When an N atom (in a molecule with no bond to the surface; bonded to H and 2 C) of intact adsorbed pyrrole on amorphous SiO₂ with a surface OH density of 4.1 nm⁻² (surface coverage 0.69 nm⁻²) is calculated with PBEsol ΔSCF on r²SCAN+rVV10 geometries (remark: not checked against measurements; one small patch, and a learned potential made the glass; the surface is metastable, as it has a lower form), the core-level N 1s binding-energy shift (relative to N bonded to H and 2 C in gaseous pyrrole) is -0.15 eV.
When a Ta interstitial defect in β-silicon nitride is calculated with DD-RSH-CAM (remark: a lower state may be missing; a charge may not be stable; the carriers may be the host's own; this method missed its lab check), the highest stable charge state is 4 e.
When oxygen-doped wurtzite Al₀.₈₃Sc₀.₁₇N (6.25% of the anion sites) with 2.08% compensating cation vacancies (zero stress, one Al₃₉Sc₈N₄₅O₃ special quasirandom structure (SQS)) is calculated with r²SCAN, the longitudinal acoustic velocity along c (open circuit) is 9.69 km/s.
When an adlayer of Cp on Si-terminated C54-TiSi2(111) (in-plane cell area 1.36 nm²) is calculated with rev-vdW-DF2, the work function at an adsorbate density of 1.5 nm⁻² is 4.30 eV, the average Bader charge per adsorbate at a coverage of 1.5 nm⁻² is -0.56 e, the work function at an adsorbate density of 2.2 nm⁻² is 4.30 eV, the average Bader charge per adsorbate at a coverage of 2.2 nm⁻² is -0.57 e, the work function at an adsorbate density of 2.9 nm⁻² is 4.33 eV and the average Bader charge per adsorbate at a coverage of 2.9 nm⁻² is -0.57 e.
We ran rev-vdW-DF2//r²SCAN+rVV10 on the removal of one surface atom as ZrF4(g) on hydroxylated m-ZrO₂ (1̄11) surface, bridging OH density 4.5 nm⁻², following replacement of 3.0 OH nm⁻² by F (surface area of 1.33 nm² per cell) (remark: not checked against measurements; an upper bound) and found that its minimum removal energy over the sites sampled, any ligands coming from the surface is 5.80 eV.
We ran r²SCAN+rVV10 on an unsupported (111) nanosheet comprising 5 cationic layers of orthorhombic Pca21-Hf₀.₅Zr₀.₅O₂ (polar c axis, layer-by-layer Hf/Zr ordering, 3 adsorbed H₂O per face per 45 Å² surface unit cell) (remark: not checked against measurements; sensitive to the arrangement of H; the k-mesh can miss a band edge) and found that its ionization potential of the positively poled surface is 5.18 eV, its VBM depth below the vacuum level of the negative polar face is 6.98 eV, its EA (positive polar face) is 1.54 eV, its electron affinity E_vac − EC on the side with negative bound polarization charge is 3.34 eV and its calculated band gap (counting any surface states) is 3.64 eV.
When an adlayer of atomic O on Co/Si-terminated CoSi2(110) (1.21 nm² cell) is calculated with RPBE//rev-vdW-DF2 (remark: not checked against measurements; the surface itself rearranges), the ΔEf per adsorbate at 9.9 nm^-2 vs. O₂(g), mean is -3.19 eV.
When NH3 adsorbed on Si/Ti-terminated Ti5Si3(0001) is calculated with rev-vdW-DF2 (remark: the program warned about an electronic state), the nearest-neighbour N_ads–Ti_surf distance is 2.24 angstrom and the r(N–H) within the adsorbate is 1.02 angstrom.
We ran HSE06 ΔSCF on r²SCAN+rVV10 geometries on the bare m-HfO₂(1̄11) surface (remark: its lab check passed, but had no case like this; its calibration, in a metal, may not carry over) and found that its hafnium 4f7/2 ionisation energy (interior line, approx. 4 Å below the surface, relative to vacuum, calibrated against a single measured line) is 21.54 eV.
When an O atom (neighbours Ga at 1.84 Å (which has 4 O), Zn at 2.02 Å (4 O), In at 2.09 Å (6 O)) in a-InGaZnO₄ (low density, 4.75 g/cc) (no defects, quench #3) is calculated with r²SCAN ΔSCF (remark: not checked against measurements; a learned potential made the glass), the XPS chemical shift ΔEb of the O 1s level relative to its mean in the defect-free film is -0.20 eV.
When an O atom (neighbours Ga at 1.87 Å (which has 4 O), In at 2.15 Å (6 O), In at 2.19 Å (6 O); 3.26 Å from the defect) at an O vacancy (charge +2; the missing O was bonded to 1 In and 2 Ga; nearest metals Ga at 1.8 Å, In at 2.3 Å, Ga at 2.7 Å, Ga at 2.8 Å and In at 3.2 Å) in amorphous In-Ga oxide (In:Ga = 1:1) is calculated with LAK on r²SCAN geometries (remark: such values missed their lab check; a learned potential made the glass; includes a lasting rearrangement of the glass), the C_Q (e²qQ/h) of ¹⁷O is 3.33 MHz and the asymmetry parameter η of the electric field gradient tensor is 0.53.
When gaseous Ag(N2)⁺ (singlet, cation of: (dinitrogen)silver) is calculated with ωB97X-D3(BJ), the harmonic vibrational frequency of mode 1 of 4 (ascending order) is 163 cm-1, the harmonic vibrational frequency of mode 2 of 4 (ascending order) is 164 cm-1, the harmonic vibrational frequency of mode 3 of 4 (ascending order) is 190 cm-1 and the harmonic vibrational frequency of mode 4 of 4 (ascending order) is 2512 cm-1.